DFT results

crystal  case  method  remark  result
methylated a-SiO2 (SiOCH model) with 2.8 Si-CH3 and 1.4 OH per nm²  reaction O-H* + BuCN → O-(BuCN·H)* (BuCN = pentanenitrile), simulation cell cross-section 1.45 nm²  HSE06-D3(BJ)//r²SCAN+rVV10  r2SCAN+rVV10 missed its lab check on barriers; one patch of a glass that a learned potential made; the slab may have a lower form  transition-state energy relative to the adsorbed state 2.30 eV; apparent barrier (transition state vs. separated reactants) 1.30 eV
otherwise H-saturated Si(001)(2×1) containing SB steps without rebonding  reaction CH3* + H* → CH4(g) (recombinative desorption) at two neighbouring atoms of a step's edge (Si-CH3 and Si-H), periodic surface cell, 4.73 nm²  r²SCAN+rVV10  this method missed its lab check on barriers; a spin crossing wasn't calculated; a state with two lone dangling bonds may have a lower, spin-polarized form  activation energy barrier (Ea) 2.99 eV
Si0.5Ge0.5(100)-(2×1), with one H on each dimer atom  etch step (*Si)2GeH2 + H(g) → (*Si)GeH3 + *Si• (H• breaking the Ge-Si back bond, from the Ge side; once the site has reacted with 1 H2), bonded neighbors of one Ge in the initial state: H (1.53 Å), H (1.54 Å), Si (2.39 Å), Si (2.40 Å), lateral cell area 1.22 nm²  r²SCAN+rVV10  this method missed its lab check on barriers; no saddle was found; one random arrangement of the alloy; semilocal DFT tends to lower or remove radicals' barriers  barrier height measured from the initial state of the reaction path 0.00 eV